HSE gives Cs2RbScF6 (110) in Fm-3m (d_slab = 9.9 Å) an ionization energy of 8.6 eV.
PET-OMat-S (machine-learned potential) predicts that Ta3C2 in R-3c has a formation energy per atom of -0.6 eV/atom.